Simulation summary

scheelite-type lead tungstate (space group I4$_{1}$/a), temperature: 300 by Boltzmann equation in PBEsol => isotropic average of κ$_{ph}$ at T = 300 K from the Peierls-Boltzmann equation at the PBEsol level 1.42 W m⁻¹ K⁻¹, PBEsol Boltzmann-transport lattice thermal conductivity κ$_{l}$ along the lowest-κ direction at 300 K 1.34 W m⁻¹ K⁻¹, lattice thermal conductivity anisotropy κ$_{max}$/κ$_{min}$ at 300 K (PBEsol, BTE) 1.09, average phonon linewidth-to-frequency ratio at 300 K from the Boltzmann transport equation with PBEsol 4.51 %, relative contribution of phonon coherences to the lattice thermal conductivity at 300 K (BTE, PBEsol) 22.69 %
Cu3 Na1 Se4 Ti1 (space group P-43m), temperature: 300 by Boltzmann equation in PBEsol => isotropic average of κ$_{ph}$ at T = 300 K from the Peierls-Boltzmann equation at the PBEsol level 1.32 W m⁻¹ K⁻¹, PBEsol Boltzmann-transport lattice thermal conductivity κ$_{l}$ along the lowest-κ direction at 300 K 1.32 W m⁻¹ K⁻¹, lattice thermal conductivity anisotropy κ$_{max}$/κ$_{min}$ at 300 K (PBEsol, BTE) 1.00, average phonon linewidth-to-frequency ratio at 300 K from the Boltzmann transport equation with PBEsol 4.46 %, relative contribution of phonon coherences to the lattice thermal conductivity at 300 K (BTE, PBEsol) 12.87 %